Calculated properties

Ba10Gd3Y2Cu15O35 (space group Pmmm) by r2SCAN -> bulk modulus K 127 GPa
Tl2HgSnSe4 (space group I-42m) by AFQMC on cohesion (against r²SCAN) -> AFQMC correction to the cohesive energy 0.13 eV per atom